Calculated properties

1. reaction Si3H8* → SiH3SiH2* + SiH3* on Si-terminated CoSi2(111) precovered with 3.4 (EtCp) per nm², in-plane cell area 1.49 nm²: r2SCAN+rVV10//rev-vdW-DF2 (remark: the same calculation in rev-vdW-DF2 missed its lab check on clean surfaces' barriers; the layer has a lower arrangement that the search missed; only an estimate, as no saddle converged; the clean surface's cell may differ in width; it binds differently on the clean surface) transition-state energy relative to that on the clean surface, both referenced to the gas phase 2.46 eV